Computed values

compound & symmetry & system & theory & electron effective mass m* [m_e] \\
\hline
In4TeSe2S & Pm & sheet, 2 layers & PBEsol+D3(BJ) & 0.17 \\